DFT results

Task: estimate the PBEsol result for D022 TiAl3 (100) (5.7 Å thick film).
Answer: E_surf 1.99 J m-2

Task: estimate the PBE result for Pt2 Si3 (0001) (P63/mmc) (6.0 Å thick film).
Answer: E_surf 1.15 J m-2

Task: estimate the PBE result for Ta substituting for Hf in monoclinic HfO2 (P21/c) (25% Ta).
Answer: lattice parameter along the a axis 5.135 angstrom, b-axis length 5.181 angstrom, unit-cell edge length c 5.346 angstrom, mean dopant-site bond length (CN = 7) 2.125 angstrom and relative variation of the volume per atom -1.516 %

Q: What does r2SCAN+D3(BJ) give for the neutral Mo_{W} defect (site 2 of 2) in ordered W0.5Mo0.5TeS0.5Se0.5 (P1) (cell size N_atoms = 24)?
A: The average outward displacement of the defect's nearest neighbors is 0.001 angstrom and the maximum atomic displacement in the host lattice is 0.010 angstrom.